Computed values

According to GGA-PBEsol, trigonal Sn₉Si₂C (space group P3m1) (-2.4% [1-100] uniaxial strain, lateral dimensions fixed) has a N(E) within ~0.4 eV of E_F of 0.236 states/eV per atom, an E_strained − E_unstrained of 3.892 meV/atom and a uniaxial tensile stress (negative in compression) of -1.892 GPa.

At the r2SCAN+rVV10 level, trigonal Sn₃Nb₂S₆Se₄ (space group P3m1) shows a N(E) within ~0.4 eV of E_F of 0.281 states/eV per atom.

At the r²SCAN level, tetragonal Pt₇Mn (space group I4/mmm) ([001] axis strained uniaxially by +2.25%) shows a N(E) within ~0.4 eV of E_F of 1.045 states/eV per atom and a largest single-site spin moment (m_max) of 4.148 Bohr magnetons.

According to LDA, TaSeS (space group P-3m1) has a N(E) within ~0.4 eV of E_F of 0.500 states/eV per atom.

At the BEEF-vdW level, In3NAsSb (space group Cm) (Cm order with 33% unlike pairs) shows a N(E) within ~0.4 eV of E_F of 0.191 states/eV per atom.

According to rSCAN, rhombohedral Sn₃Bi₂P₆ (space group R3m) (constrained to the Bi₂Sn₃As₆ lattice) has a N(E) within ~0.4 eV of E_F of 0.224 states/eV per atom.

At the AM05 level, Hf4Pt2In5 (space group P2/m) shows a N(E) within ~0.4 eV of E_F of 0.494 states/eV per atom.

At the GGA-PBEsol level, orthorhombic AuMnZr₆ (space group Cmmm) shows a N(E) within ~0.4 eV of E_F of 1.029 states/eV per atom and an energy relative to the I4/mmm ordering of -44.20 meV/atom.